Calculated properties

compound & space group & case & theory & median v$_g$ (heat carriers, highest-κ direction) [km/s] & median τ$_{ph}$ (heat carriers, highest-κ direction) [ps] \\
\hline
BiBaO$_2$I & Cmcm, no. 63 & 600 K & DFT (r2SCAN) & 1.6 & 4.3 \\